CdZn3GeO6 [R3m] was studied in TASK, where its calculated smallest direct gap equals 0.859 eV.
Zr3VSb2As2 [P-6m2] was studied in DFT-r2SCAN, where its net moment equals 0.23 μB/atom.
COSe [R3m] was studied in WC, where its calculated band gap equals 3.94 eV.
CoLa2MnO6 [R-3, rhombohedral] was studied in DFT-r2SCAN (remark: doubtful: the run may have ended in a false, metastable or unconverged electronic or spin state), where its density of states within about 0.2 eV of the Fermi level equals 0.442 states/eV per atom and its spin polarisation near the Fermi level equals -100 %.